the H–Si–NH–Si(NH)(O)–OCH₃ surface dimer (ε = −1%) was studied in VASP (PBE, initial state), where its core-level shift (CLS) of N 1s equals 0.15 eV and its Si 2p CLS (right atom) equals 1.25 eV.
The (0001) surface of LaScRu4 (P-3m1) (another cut) was studied in DFT-PBE, where its surface energy per unit area equals 1.2 J/m^2.